DFT results

[ωB97X-D3(BJ)] product complex of the gas-phase ligand exchange MoOF4 + Al(N(CH3)2)3 → MoO(N(CH3)2)F3 + Al(N(CH3)2)2F, singlet spin state: entropy at 298 K and 1 bar relative to the separated reactants = -197.0 J/(mol K), Mo-N distance (additional bond between the two reactants) = 2.32 Å, Mo-N Mayer bond order (additional bond between the two reactants) = 0.47, total Hirshfeld charge on the first reactant's atoms = -0.13 e
[ωB97X-D3(BJ)] intermediate of the gas-phase silylation Mo(CH2CHCH2)Cp(CO)2 + Si2Cl6 → Mo(SiCl3)Cp(CO)2 + SiCl3CH2CHCH2, singlet, whose only reacting bonds are the old Mo-C and the new Mo-Si, off the path: entropy at 298 K and 1 bar relative to the separated reactants = -192.1 J/(mol K), Mo-Si distance (additional bond between the two reactants) = 2.55 Å, Mo-Si Mayer bond order (additional bond between the two reactants) = 0.75, C-Si distance (additional bond between the two reactants) = 2.82 Å, C-Si Mayer bond order (additional bond between the two reactants) = 0.15, total Hirshfeld charge on the first reactant's atoms = 0.37 e
[ωB97X-D3(BJ)] pre-reaction complex of the gas-phase protolysis Sc(OH)Cl2 + H2O → Sc(OH)2Cl + HCl, singlet spin state: entropy at 298 K and 1 bar relative to the separated reactants = -131.8 J/(mol K), total Hirshfeld charge on the first reactant's atoms = -0.26 e
[ωB97X-D3(BJ)] product complex for the gas-phase ligand-exchange reaction VOCl3 + AlI3 → VOCl2I + AlClI2, singlet spin state: entropy at 298 K and 1 bar relative to the separated reactants = -162.7 J/(mol K), O-Al distance (additional bond between the two reactants) = 1.93 Å, O-Al Mayer bond order (additional bond between the two reactants) = 0.51, total Hirshfeld charge on the first reactant's atoms = -0.10 e
[ωB97X-D3(BJ)] reactant complex of the gas-phase oxidative addition Pt(CH3)2(cod) + HBr → PtH(CH3)2(cod)Br, singlet; cod: 1,5-cyclooctadiene: entropy at 298 K and 1 bar relative to the separated reactants = -131.6 J/(mol K), total Hirshfeld charge on the first reactant's atoms = 0.08 e
[ωB97X-D3(BJ)] the reactant complex of the gas-phase abstraction W(CH3)6 + Cl → W(CH2)(CH3)5 + HCl, doublet: entropy at 298 K and 1 bar relative to the separated reactants = -112.9 J/(mol K), W-Cl distance (additional bond between the two reactants) = 3.76 Å, W-Cl Mayer bond order (additional bond between the two reactants) = 0.13, C-Cl distance (additional bond between the two reactants) = 2.86 Å, C-Cl Mayer bond order (additional bond between the two reactants) = 0.13, total Hirshfeld charge on the first reactant's atoms = 0.19 e
[ωB97X-D3(BJ)] post-reactive complex in the gas-phase abstraction reaction of VOCl3 with CH3 to give VOCl2 and CH3Cl, S = 1/2: entropy at 298 K and 1 bar relative to the separated reactants = -116.8 J/(mol K), total Hirshfeld charge on the first reactant's atoms = -0.20 e, net spin population on the first reactant's atoms = 0.99
[ωB97X-D3(BJ)] pre-reaction complex of the gas-phase protolysis BBr3 + (CH3)3CNH2 → BBr2NHC(CH3)3 + HBr, singlet spin state: entropy at 298 K and 1 bar relative to the separated reactants = -177.5 J/(mol K), total Hirshfeld charge on the first reactant's atoms = -0.40 e
[ωB97X-D3(BJ)] product complex for the gas-phase ligand-exchange reaction SiH2ClCH3 + Al(CH3)3 → SiH2(CH3)2 + Al(CH3)2Cl, singlet spin state: entropy at 298 K and 1 bar relative to the separated reactants = -159.5 J/(mol K), Si-Al distance (additional bond between the two reactants) = 3.18 Å, Si-Al Mayer bond order (additional bond between the two reactants) = 0.12, H-Al distance (additional bond between the two reactants) = 1.92 Å, H-Al Mayer bond order (additional bond between the two reactants) = 0.21, total Hirshfeld charge on the first reactant's atoms = -0.05 e
[ωB97X-D3(BJ)] the reactant complex of the gas-phase protolysis Ga(C2H5)2(OH) + H2O → Ga(C2H5)(OH)2 + C2H6, singlet: entropy at 298 K and 1 bar relative to the separated reactants = -137.4 J/(mol K), total Hirshfeld charge on the first reactant's atoms = -0.14 e
[ωB97X-D3(BJ)] the reactant complex of the gas-phase ligand exchange ScCp2Cl + AlH3 → ScHCpCl + AlH2Cp, singlet: entropy at 298 K and 1 bar relative to the separated reactants = -166.2 J/(mol K), Sc-Al distance (additional bond between the two reactants) = 3.02 Å, Sc-Al Mayer bond order (additional bond between the two reactants) = 0.22, Cl-Al distance (additional bond between the two reactants) = 2.27 Å, Cl-Al Mayer bond order (additional bond between the two reactants) = 0.66, total Hirshfeld charge on the first reactant's atoms = 0.16 e
[ωB97X-D3(BJ)] product complex for the gas-phase ligand-exchange reaction AlF3 + BBr3 → AlBrF2 + BBr2F, singlet spin state: entropy at 298 K and 1 bar relative to the separated reactants = -149.4 J/(mol K), Al-Br distance (additional bond between the two reactants) = 2.34 Å, Al-Br Mayer bond order (additional bond between the two reactants) = 0.82, F-B distance (additional bond between the two reactants) = 1.48 Å, F-B Mayer bond order (additional bond between the two reactants) = 0.73, total Hirshfeld charge on the first reactant's atoms = -0.01 e
[ωB97X-D3(BJ)] product complex of the gas-phase ligand exchange Zr(N(CH3)2)4 + AlH3 → ZrH(N(CH3)2)3 + AlH2(N(CH3)2), singlet spin state: entropy at 298 K and 1 bar relative to the separated reactants = -187.3 J/(mol K), N-Al distance (additional bond between the two reactants) = 1.92 Å, N-Al Mayer bond order (additional bond between the two reactants) = 0.66, total Hirshfeld charge on the first reactant's atoms = 0.23 e
[ωB97X-D3(BJ)] the product complex of the gas-phase ligand exchange Hf(CH3)3F + Al(CH3)3 → Hf(CH3)4 + Al(CH3)2F, singlet: entropy at 298 K and 1 bar relative to the separated reactants = -191.9 J/(mol K), total Hirshfeld charge on the first reactant's atoms = 0.01 e
[ωB97X-D3(BJ) (ωB97X-V for some structures)] reactant complex of the gas-phase silylation Ni(acac)2 + SiH2Cl2 → Ni(SiHCl2)(acac) + Hacac, triplet; Hacac: acetylacetone (enol), acac: acetylacetonate (remark: a ground state's spin is unsure): entropy at 298 K and 1 bar relative to the separated reactants = -165.3 J/(mol K)
[ωB97X-D3(BJ)] an intermediate of the gas-phase ligand exchange RhCl3 + BBr3 → RhBrCl2 + BBr2Cl, singlet, with both the old and the new bonds (remark: a ground state's spin is unsure): entropy at 298 K and 1 bar relative to the separated reactants = -181.0 J/(mol K)